{"formula": "reaction Ru(cyclo[C(CHCH3)CHCHCHCH])(dmpd)* → Ru(dmpd)* + cyclo[C(CHCH3)CHCHCHCH]* on Ru(10-11)", "case": "dmpd: 2,4-dimethylpentadienyl", "xc": "optB88-vdW//rev-vdW-DF2", "remark": "this method puts whole depositions too far uphill; close to its periodic image, so may depend on the cell's size", "reaction energy (each species adsorbed separately) [eV]": -0.98}
{"formula": "dissociation of adsorbed SiBr2I2 into SiBrI2* and Br* on Si-terminated Mo3Si(110)", "xc": "r²SCAN+rVV10//rev-vdW-DF2", "remark": "not checked against measurements", "reaction energy (each species adsorbed separately) [eV]": -0.44}
{"formula": "amorphous Al2O3 with 7.2 OH per nm²", "case": "reaction O-H* + HfCl4 → O-HfCl3* + HCl, 1.11 nm² cell", "xc": "HSE06-D3(BJ)//r²SCAN+rVV10", "remark": "not checked against measurements; one patch of a glass that a learned potential made; other bonds change too; the slab has a lower form", "reaction energy (from the separated reactants to the adsorbed products) [eV]": -1.91, "reaction energy (from the separated reactants to the separated products) [eV]": -1.62, "desorption energy of the gaseous product [eV]": 0.29}
{"formula": "bond-breaking step HCOOH* → HCOO* + H* on fluorine-precovered iridium (111), 11.6 F nm⁻²", "case": "1.03 nm² cell", "xc": "optB88-vdW//rev-vdW-DF2", "remark": "not checked against measurements", "reaction energy (each species adsorbed separately) [eV]": -0.08}
{"formula": "Si(100)-(2×1):F with one F per dimer atom", "case": "etch step (*Si)2(*SiF)CF + F2(g) → (*Si)(*SiF)CF2 + *SiF (F2 breaking the C-Si back bond; C in place of the reacting Si atom), 1.18 nm² cell", "xc": "r²SCAN+rVV10", "remark": "not checked against measurements", "reaction energy (from the separated reactants to the product) [eV]": -5.57}
{"formula": "fragmentation of a C6 chain adsorbed on Al/Rh-terminated RhAl(110) into surface-bound CCCC and C2", "case": "chain-C6: a chain of bare carbon atoms", "xc": "r²SCAN+rVV10//rev-vdW-DF2", "remark": "not checked against measurements", "reaction energy (each species adsorbed separately) [eV]": 0.08}
{"formula": "elementary step RhCl(CO)* → RhCl* + CO* on Rh(111) at an O precoverage of 7.9 nm⁻²", "case": "1.01 nm² cell", "xc": "rev-vdW-DF2", "remark": "this method puts whole depositions too far uphill; the layer rearranges into a higher form than its reference, and a lower one may exist; the search may have missed a lower arrangement of the layer", "reaction energy (each species adsorbed separately) [eV]": 0.26}
{"formula": "CH3C(CH2)(CH3)NH2 + O → CH3C(CH)(CH3)NH2 + OH reaction with all species adsorbed on Mo(110)", "xc": "rev-vdW-DF2", "remark": "not checked against measurements", "reaction energy (each species adsorbed separately) [eV]": 0.48}
{"formula": "reaction Ru(chd)(CO)3* → Ru(chd)(CO)2* + CO* on Al-terminated RuAl(100)", "case": "chd: 1,3-cyclohexadiene", "xc": "RPBE//rev-vdW-DF2", "remark": "this method puts whole depositions too far uphill; an adsorbed state has a lower form, perhaps behind a barrier", "reaction energy (each species adsorbed separately) [eV]": -1.41}
{"formula": "the reaction CH3N(CH)CCH2* → CH3N(CH)CCH* + H* on Al/Co-terminated CoAl(110)", "xc": "r²SCAN+rVV10//rev-vdW-DF2", "remark": "not checked against measurements; the slab's lower magnetic state isn't used", "reaction energy (each species adsorbed separately) [eV]": -0.79}
{"formula": "amorphous TiO2 with 4.1 OH/nm²", "case": "reaction Ru(EtCp)(NC4H4) → RuC11H13N(H)* (in which the surface's O-H bond parts, with what it took from the surface in brackets; Ru(EtCp)(NC4H4) = (ethylcyclopentadienyl)(pyrrolyl)ruthenium), 1.46 nm² cell", "xc": "rev-vdW-DF2//r²SCAN+rVV10", "remark": "not checked against measurements; one patch of a glass that a learned potential made", "reaction energy (from the separated reactants to the adsorbed products) [eV]": -1.63}
{"formula": "bare TiN(100)", "case": "reaction [C5H7O2]* + Ru(C6H6)(chd) → [C5H7O2]Ru(C6H6)* + chd (Ru(C6H6)(chd) = (benzene)(1,3-cyclohexadiene)ruthenium) at a full inhibitor layer of acetylacetone (enol) (bound by Hacac → C5H7O2* + ½ H2; 3.4 per nm²), less one molecule per cell,, 1.78 nm² cell", "xc": "r²SCAN+rVV10", "remark": "not checked against measurements", "reaction energy (from the separated reactants to the adsorbed products) [eV]": 0.95}
{"formula": "the reaction MoI4* + H* → MoI3* + HI* on Si-terminated tetragonal MoSi2(112)", "xc": "rev-vdW-DF2", "remark": "this method puts whole depositions too far uphill", "reaction energy (each species adsorbed separately) [eV]": -0.13}
{"formula": "reaction Ti(CH3NCH2)* → Ti* + CH3NCH2* on Si-terminated C54-TiSi2(111)", "xc": "rev-vdW-DF2", "remark": "this method puts whole depositions too far uphill", "reaction energy (each species adsorbed separately) [eV]": 0.10}
{"formula": "SiOCH model surface of methylated a-SiO2 (2.8 Si-CH3/nm², 1.4 OH/nm²)", "case": "reaction [C2H3O2]* + CoCp2 → C5H5* + [C2H3O2]Co(C5H5) (CoCp2 = bis(cyclopentadienyl)cobalt) at a full inhibitor layer of acetic acid (bound by AcOH + OH* → C2H3O2* + H2O; 0.7 per nm²), 1.45 nm² cell", "xc": "rev-vdW-DF2//r²SCAN+rVV10", "remark": "not checked against measurements; one patch of a glass that a learned potential made; the slab may have a lower form", "reaction energy (from the separated reactants to the separated products) [eV]": 1.42}
{"formula": "Nb(110) with 3.3 Cl per nm² on its terrace", "case": "etch step *NbCl2 + *Cl → NbCl3(g) (the Nb is an adatom, and takes Cl from the terrace), 1.23 nm² cell", "xc": "rev-vdW-DF2//r²SCAN+rVV10", "remark": "not checked against measurements; the open-shell product is less sure", "reaction energy (to the separated products) [eV]": 5.31, "desorption energy of the gaseous product [eV]": 4.86, "desorption energy of the gaseous product (from its lowest adsorbed form found) [eV]": 5.08}
{"formula": "the reaction CHNH2* → CHNH* + H* on Cu(111)", "xc": "RPBE//rev-vdW-DF2", "remark": "not checked against measurements", "reaction energy (each species adsorbed separately) [eV]": 0.28}
{"formula": "direct dissociation of CN* to adsorbed C and adsorbed N over Ni(111)", "xc": "RPBE//rev-vdW-DF2", "remark": "not checked against measurements", "reaction energy (each species adsorbed separately) [eV]": 0.55}
{"formula": "dissociation of adsorbed SiF2I2 into SiFI2* and F* on Si-terminated NiSi2(111)", "xc": "rev-vdW-DF2", "remark": "not checked against measurements", "reaction energy (each species adsorbed separately) [eV]": -0.88}
{"formula": "Al(CH3)3* + CuCl* → Al(CH3)3Cl* + Cu* on θ-CuAl2(001) (Al termination)", "xc": "optB88-vdW//rev-vdW-DF2", "remark": "this method puts whole depositions too far uphill; the surface itself rearranges", "reaction energy (each species adsorbed separately) [eV]": 0.08}
{"formula": "elementary step *BO → *B + *O on the Si-terminated tetragonal WSi2(112) surface", "xc": "rev-vdW-DF2", "remark": "not checked against measurements; an adsorbed atom has sunk below the surface; the surface itself rearranges", "reaction energy (each species adsorbed separately) [eV]": 0.31}
{"formula": "amorphous HfO2 with 6.7 OH/nm²", "case": "reaction [C2H5O]* + Hf(NMe2)4 → NMe2* + [C2H5O]Hf(NMe2)3 (Hf(NMe2)4 = tetrakis(dimethylamido)hafnium) at a full inhibitor layer of ethanol (bound by EtOH + OH* → C2H5O* + H2O; 5.9 per nm²), 1.19 nm² cell", "xc": "ωB97M-V//r²SCAN+rVV10", "remark": "not checked against measurements; one patch of a glass that a learned potential made", "reaction energy (from the separated reactants to the adsorbed products) [eV]": -0.43, "reaction energy (from the separated reactants to the separated products) [eV]": 0.37}
{"formula": "the reaction C2H5* → CH3* + CH2* on Si-terminated IrSi(011) (axes b < a < c)", "xc": "optB88-vdW//rev-vdW-DF2", "remark": "not checked against measurements", "reaction energy (each species adsorbed separately) [eV]": 0.22}
{"formula": "clean m-ZrO2(-111)", "case": "ligand transfer O* + NbCl5 → O-NbCl4* + Cl*, which hands Cl to a top Zr atom (originally bonded to 6 O), 1.33 nm² cell", "xc": "HSE06-D3(BJ)//r²SCAN+rVV10", "remark": "not checked against measurements; the ligand ends on another atom", "reaction energy (from the separated reactants to the product, at the best site found) [eV]": -4.30}